According to GGA-PBEsol, a neutral Nb vacancy (site 1 of 3) in Ta5Nb3C4 [Cm] (36-atom cell) has an electronic DOS in a window of about ±0.4 eV centered on the Fermi energy of 0.439 states/eV per atom. At the LDA level, the (11-20) surface plane of trigonal potassium hexahydridosilicate (7.9 Å thick layer) shows an electron affinity of 2.6 eV. At the HSEsol level, the (010) surface of MgBi2O4 [C2/m] (8.4 Å film) shows an electron affinity of 2.8 eV. At the r2SCAN+SOC level, the point defect Cd<sub>Au</sub> (5-fold site) in Ba<sub>2</sub>Au<sub>3</sub>CuAs<sub>4</sub> [C222, orthorhombic] (1-in-9 replacement) (remark: doubtful: it includes the strain energy of another functional's geometry) shows a ΔE<sub>sub</sub> of 0.2 eV.